vacancy-compensated In-doped Pca2₁ HfO$_2$, In on 18.8% of cation sites and vacancies on 4.69% of O sites, stress-free, one quasi-random Hf26In6O61 cell, single domain, axis 1 the long one and 3 along the polarization as counted from fluorite
functional: r2SCAN+rVV10
remark: not checked against measurements
piezoelectric charge constant d31: 0.4 pm/V
piezoelectric charge constant d32: -1.0 pm/V
piezoelectric charge constant d15: 2.5 pm/V
piezoelectric charge constant d24: 12.6 pm/V

Si0.5Ge0.5(100)-(2×1), with one H on each dimer atom, after adsorbing 0.8 HCl per nm², removal of one surface atom as SiH2(g), 1.23 nm² cell
functional: RPBE//r2SCAN+rVV10
remark: not checked against measurements; a rebuilt layer, which a real surface needn't reach; an upper bound; one random arrangement of the alloy
lowest removal energy found among the sites, with any ligands supplied by the surface: 3.81 eV

molecular O$_2$ interstitial defect in amorphous InGaO (In/Ga = 1/5), at a site beside a void where it rests at charge 0 as a triplet O2 molecule, with O bonded to no metal, and O bonded to no metal
functional: HSE06
remark: a learned potential made the glass; not checked against measurements, and a related check on crystals missed; one site in one model
(0/2-) transition level below the conduction band: 0.73 eV
(0/-) acceptor level below the conduction band: 0.87 eV
(-/2-) double acceptor level below the conduction band: 0.58 eV

amorphous InGaZnO$_4$, Ga atom (neighbours O at 1.84, 1.88, 2.01 and 2.02 Å; H at 1.67 Å; nearest metal Zn at 3.11 Å; 1.67 Å from the defect) at an O vacancy holding one H (charge -1; as H on metal; the missing O was bonded to 1 In, 1 Ga and 2 Zn; nearest metals Ga at 1.7 Å, Zn at 2.0 Å, Zn at 2.4 Å, In at 3.1 Å and Ga at 3.2 Å)
functional: r²SCAN
remark: such values missed their lab check; a learned potential made the glass; it may ionize in a larger cell; metals trap two of the electrons, and in HSE06 such forms are almost never as stable as charge +1
nuclear quadrupole coupling constant C_Q of ⁷¹Ga: 22.5 MHz
quadrupolar asymmetry parameter η$_Q$: 0.43

Si(100)-(2×1), with one H on each dimer atom, carrying the product of Si-H* + RuCpEt(CO)2 → Si-RuEt(CO)2* + CpH, H2 adsorbed, 1.18 nm² cell, gas at 10 Pa
functional: transition-state theory on rev-vdW-DF2//r2SCAN+rVV10
remark: not checked against measurements; includes a rearrangement of the surface
log10(equilibrium coverage) of the molecularly adsorbed species at 250 °C, as a fraction of sites and with reactions neglected: -4.1

the reaction cyclo[C(CC)CCCCHCH]* → CCHCHC(CC)CC* on Ru(10-11)
functional: optB88-vdW//rev-vdW-DF2
remark: the same calculation in rev-vdW-DF2 missed its lab check
forward activation barrier from the adsorbed reactant: 0.86 eV

the aqueous equilibrium [Ce(H2O)9]⁴⁺ + C2H4NO2⁻ ⇌ [Ce(C2H5NO2)(OH)(H2O)5]³⁺ + 3 H2O, ligand, in any protonation state: glycinate
functional: r2SCAN-D4/SMD//B3LYP-D4 with no outer waters
remark: the same calculation in ωB97M-V/SMD missed its lab check; the method's mean absolute error on like measurements is 8.8 log units
decadic logarithm of the complexation constant at 25 °C: 28.1

the gas-phase ion-pair formation e⁻ + SiF3I → SiF2I⁺ + F⁻ + e⁻
functional: r2SCAN-D4//ωB97X-D3(BJ)
remark: not checked against measurements
thermochemical threshold at 0 K: 11.53 eV

N-decorated O vacancy near the interface of amorphous SiO$_2$ on amorphous InGaZnO$_4$ (interface model 2), 1.8 Å into the amorphous SiO2 from interface 2
functional: HSE06
remark: one site in one model; not checked against measurements
dissociation energy for release of a free N atom, defect charge q = +2 in both initial and final states: 1.36 eV
dissociation energy for release of a free N atom, defect charge q = +1 in both initial and final states: 3.62 eV
dissociation energy for release of a free N atom, defect charge q = 0 in both initial and final states: 4.20 eV
binding energy with respect to atomic N (positive = exothermic binding) at E$_F$ = E$_V$ of amorphous InGaZnO$_4$: 1.89 eV
E$_{bind}$ of N (isolated-atom reference, positive = stable against loss of the atom), E$_F$ at mid-gap of amorphous InGaZnO$_4$: 1.54 eV
dissociation energy for release of a free N atom, E$_F$ = E$_{CBM}$ of a-InGaZnO$_4$: 4.36 eV

[HfF(H$_2$O)$_7$]3+ cation in aqueous media, dodecahedral, singlet
functional: ωB97M-V/SMD//B3LYP-D4 with no outer waters
Wiberg index for the hafnium–fluorine bond: 0.74
lowest Hf–H2O bond order (Wiberg): 0.34
WBI_max(Hf–OH₂): 0.42

amorphous Al2O3 on amorphous InGaZn4O7, O atom (bonded to 3 Al at 1.77 to 1.94 Å; 4.7 Å from the defect's centre; 3.6 Å into the amorphous Al2O3 from the interface) at an O vacancy with added 2 H (charge +4; 0.1 Å into the amorphous InGaZn4O7 from the interface) in a stack
functional: HSE06 ΔSCF
remark: atoms' shifts narrowly missed their lab check; one small model of the interface; includes a wider rearrangement of the stack; the passivant doesn't stay bonded at the defect
O 1s binding energy shift with respect to the same atom without the defect: 1.81 eV

polar o-ZrO$_2$ with 6.25% of the cations replaced by Si, stress-free, one quasi-random Zr30Si2O64 cell, uniform polarization reversal with the polar and spacer layers swapping roles
functional: r2SCAN+rVV10
remark: not checked against measurements
energy difference between the reversed and initial states at fixed dopant positions: 0.0 meV per formula unit
P$_s$ along c (ΔP/2): 39.8 μC cm⁻²

[Cr(HO$_2$)$_3$(H$_2$O)$_3$] dissolved in water, octahedral, quartet, ligand bound by 3 O, protonated at O ×3; ligand, in any protonation state: peroxide
functional: ωB97M-V/SMD//B3LYP-D4 with no outer waters
HOMO eigenvalue: -9.459 eV
LUMO level (possibly a diffuse orbital): 0.639 eV
ΔG$_{solv}$ (implicit solvent): -213.8 kJ mol⁻¹
molecular dipole moment: 14.08 D

the gas-phase dissociative ionization e⁻ + GaH(NEtMe) → GaH + NEtMe⁺ (rearranged) + 2 e⁻
functional: CCSD(T)//ωB97X-D3(BJ)
remark: not checked against measurements
thermochemical threshold at 0 K: 6.89 eV

substitutional nitrogen impurity (N_O) in an amorphous oxide of In and Ga in the atomic ratio 2:1, at an O site originally bonded to Ga at 1.92 Å, Ga at 1.94 Å, In at 2.06 Å
functional: HSE06
remark: a learned potential made the glass; not checked against measurements, and a related check on crystals missed; one site in one model
(+/-) transition level above the valence band: 2.38 eV

isolated H⁰–Xe⁰ atom pair, lowest electronic state found, head-on collision, by centre-of-mass energy
functional: scalar-relativistic LDA
remark: not checked against measurements
distance of closest approach at 1 eV: 1.705 Å
distance of closest approach at 3 eV: 1.413 Å
distance of closest approach at 10 eV: 1.099 Å
distance of closest approach at 30 eV: 0.833 Å
distance of closest approach at 100 eV: 0.566 Å
distance of closest approach at 300 eV: 0.368 Å